DFT results

formula, symmetry, system, method, remark, result
AgIn5, "Cmmm, No. 65", -, r²SCAN, -, a 4.547 Å; unit cell dimension b 14.06 Å; lattice parameter c 4.560 Å; volumetric mass density 7.771 g/cm^3; mean distance to the closest neighbouring atom 3.196 Å
Au3NbTe4, "P-43m, No. 215", -, HSE, -, calculated energy gap 1.62 eV
O10Sn3Sr4, "I4/mmm, No. 139", "(100) biaxial strain, ε = +1.6%", r²SCAN50, -, calculated lowest direct bandgap 7.189 eV
FeB-type BMn, -, uniaxial strain ∥ [010]: -1.5%, GGA-PBEsol, -, longest B–X distance (X = first-shell neighbor) 1.784 Å; mean lateral strain ε_lat 0.423 %
LaYMgAl, P4mm, on the lattice of LaYAgAl, GGA-PBEsol, -, electronic DOS in a window of about ±0.2 eV centered on the Fermi energy 0.872 states/eV per atom
BiN2PSr6, "Fm-3m, No. 225", -, GGA-PBEsol, -, ΔHf -0.89 eV/atom
Mg2SeSn2Te3, "R-3m, No. 166", -, PET-OMAD-S (machine-learned potential), without LO-TO splitting, highest optical phonon frequency at Γ 254 cm^-1
AlIr2Pt3, "Cmmm, No. 65", -, GGA-PBEsol, -, electronic DOS in a window of about ±0.4 eV centered on the Fermi energy 1.007 states/eV per atom; isotropic shear modulus μ (Hill approximation) 103.3 GPa; Young's modulus (Voigt–Reuss–Hill average) 276.2 GPa; Hill-averaged Poisson ratio 0.337; longitudinal wave velocity of the polycrystalline aggregate 4.692 km/s; polycrystalline shear wave velocity 2.326 km/s
Mg3Sn3TaZn3Zr2, "P-1, No. 2", "P-1 ordered phase, 44% dissimilar pairs", GGA-PBEsol, -, volume 18.7 Å3/atom
GaInO4Sr, "Imma, No. 74", -, GGA-PBEsol, -, calculated lowest direct bandgap 1.858 eV
Cu2Ge12LaSr, "I4/mmm, No. 139", -, r²SCAN, -, volume 20.6 Å3/atom
Sr2Ni3Sb4, P-4m2, -, HSE, doubtful: it includes the strain energy of another functional's geometry, ΔHf -0.61 eV/atom
ordered Rb0.5K0.5P3, "P4/nbm, No. 125", -, GGA-PBEsol, -, relative energy E_rel (reference: I422 ordering) -2.569 meV/atom
Cd3SiO, Imma, -, MACE-MPA-0 (machine-learned potential), -, ΔHf -0.16 eV/atom
ordered WS1.5Se0.5, "Cm, No. 8", "(100) biaxial strain, ε = +1.2%", GFN1-xTB (tight binding), doubtful: it relaxed to a cell whose proportions differ from the given one's by over 8%, direction-averaged hole mass mh (harmonic mean) 0.590 m_0; strain energy per atom 3.507 meV/atom; mean in-plane stress σ∥ (positive = tensile) 2.651 GPa
MnNb2Zr, "P4/mmm, No. 123", -, AM05, doubtful: it includes the strain energy of another functional's geometry, ΔHf 0.04 eV/atom
AsTa, "Fm-3m, No. 225", -, r²SCAN, -, volume 18.0 Å3/atom
CaO6Pb2Ru, "R-3, No. 148", uniaxial strain ∥ [1-100]: +4.5%, mBEEF, -, net magnetic moment μ 0.20 Bohr magnetons per atom
Co3Fe3Pd2, "P4mm, No. 99", under an applied pressure of 12 GPa, TM, -, calculated energy gap 0.00 eV
ordered Hf0.8Zr0.2Ni, "P4/mmm, No. 123", -, GGA-PBEsol, -, volume 15.5 Å3/atom
CrMg2N4Ta, "P2/m, No. 10", uniaxial strain ∥ [100]: -1.5%, GGA-PBEsol, -, volume 9.7 Å3/atom
Ga2SeS, R3m, R3m order with 33% unlike pairs, r²SCAN+D3(BJ), -, volume 23.0 Å3/atom
2H-SiC, P63mc, started as wurtzite, HSE, doubtful: it includes the strain energy of another functional's geometry, relative energy E_rel (reference: P3m1 structure) 2.55 meV/atom
Ni2Si4TiV, "P4/mmm, No. 123", "P4/mmm ordered phase, 67% dissimilar pairs", r²SCAN, -, electronic DOS in a window of about ±0.4 eV centered on the Fermi energy 0.527 states/eV per atom; ΔE relative to the P4/mmm ordered structure (33% unlike pairs) 10.59 meV/atom